Computed values

Calculations on ZnCo2Hf2 (P4/mbm, no. 127) with PET-OMat-S (machine-learned potential) yield a lowest zone-center optical phonon frequency (negative if imaginary) of -65.26 1/cm. Calculations on MgHg2Te3 (I4/mmm, no. 139) with HSE06 yield a lowest zone-center optical phonon frequency (negative if imaginary) of 24.09 1/cm.